Computed values

Q: What does r2SCAN on r2SCAN+rVV10 geometries give for a surface Zn atom (bonded to 4 O; 1.1 Å below the adsorbate-free surface's top heavy atom) beside the adsorbed product of the step OH* + tBuOH → OtBu* + H2O on hydroxylated wurtzite ZnO(0001), with 5.6 bridging OH per nm² (coverage 0.92 per nm²) (remark: the slab has an unscreened polarization field; the product may have lower forms)?
A: The Bader charge of Zn (ground state) is 1.32 e and the Bader charge of Zn (with the core hole, counting its charge) is 1.88 e.

Task: estimate the DFT (r2SCAN) result for aluminum replacing zinc next to nitrogen replacing selenium in zinc-blende ZnSe (net charge 0 e).
Answer: Bader charge of Zn (mean over 3 atoms 2.5 Å from the defect's centre) 0.92 e, Bader charge of Se (mean over 3 atoms 3.0 Å from the defect's centre) -1.04 e, Bader charge of Se (mean over 6 atoms 4.1 Å from the defect's centre) -0.82 e, Bader charge of Se (mean over 2 atoms 4.8 Å from the defect's centre) -0.82 e and Bader charge of Zn (mean over 2 atoms 5.1 Å from the defect's centre) 0.82 e

Task: estimate the r2SCAN on r2SCAN+rVV10 geometries result for a surface Zn atom (bonded to 4 O; 2.6 Å below the adsorbate-free surface's top heavy atom) beside the adsorbed product of the step O-BCl2* + H2O → O-BCl(OH)* + HCl (earlier: BCl3 binds at O-H and loses Cl as HCl) on a-InGaZnO4 functionalized with OH at 6.9 groups/nm² (0.86 nm⁻² coverage) (remark: one small patch, and a learned potential made the glass; the surface is metastable, as it has a lower form; the product may have lower forms).
Answer: Bader charge of Zn (ground state) 1.30 e and Bader charge of Zn (with the core hole, counting its charge) 1.90 e